Calculated properties

With HSE06 hybrid DFT, we obtain for MgTaAu6 (P4/mmm) (+2.4% biaxial strain in the (100) plane) a volume per atom of 17.7 Å^3/atom.